Calculated properties

Crystal & Symmetry & Case & Functional & Result \\
\hline
RbK2I3 & P-3m1 & neutral Rb-on-K antisite, 24-atom cell & HSE06 & calculated largest spacing between adjacent energy levels near the Fermi level 4.900 eV; calculated highest occupied to lowest unoccupied eigenvalue gap 4.900 eV \\
Hf$_{12}$ZrAl$_{3}$ & P4/mmm & neutral aluminum-on-hafnium antisite defect (site 4 of 5), 32 atoms per supercell & r²SCAN & density of states within about 0.4 eV of the Fermi energy 0.905 states/eV per atom \\